Simulation summary

EtNH2 adsorbed on bare cubic TaN(100), distorted, coverage 0.65 per nm², intact by rev-vdW-DF2 (remark: the thin slab distorts; the surface is metastable, as it has a lower form) => shortest N(adsorbate)-Ta(surface) bond length 2.29 Å
SiMe2(NMe2)2 adsorbed on bare Ta(110), coverage 0.81 per nm², intact by r2SCAN+rVV10 (remark: at best metastable, as a reacted form is lower in r2SCAN+rVV10) => shortest N(adsorbate)-Ta(surface) bond length 2.38 Å, maximum change in Si–N bond length upon adsorption 0.091 Å, maximum change in C–N bond length upon adsorption 0.052 Å, maximum change in Si–C bond length upon adsorption -0.014 Å